Calculated properties

hexagonal perovskite barium nickelate was studied in r²SCAN for the defects, against the other code's G0W0 band edges, where its n-type dopability limit E_C − E_F (E_C from one-shot GW) equals -0.08 eV.
Within r²SCAN for the defects, against the other code's G0W0 band edges, PZT 50/50 (Pb2ZrTiO6) (space group I4mm) is found to have an n-type dopability limit E_C − E_F (E_C from one-shot GW) of 0.70 eV.